DFT results

Ir7NiTa4 (C2/m) was studied in r²SCAN, where its shortest bond length from Ni to its first coordination sphere equals 2.694 Å and its maximum first-shell bond length around nickel equals 2.744 Å.

Na2NiZnO4 (P2/m) was studied in r²SCAN, where its shortest bond length from Ni to its first coordination sphere equals 1.911 Å and its maximum first-shell bond length around nickel equals 1.926 Å.